Simulation summary

α-cristobalite SiO2(101) surface with 4.9 single silanol groups per nm², band of the torsion of OH bonded to Hf (one mode per cell) at the reacting site before the step Hf-O-H* + SiH(NMe2)3 → Hf-O-SiH(NMe2)2* + HNMe2 (earlier: HfCl4 binds at O-H and loses Cl as HCl, then H2O replaces the grafted group's Cl with OH, releasing HCl (three times)), 1.6 nm² cell / DFT-PBEsol (remark: such values missed their lab check in r2SCAN+rVV10; less sure, as it couples to atoms that were held) / wave number (harmonic) 419 cm⁻¹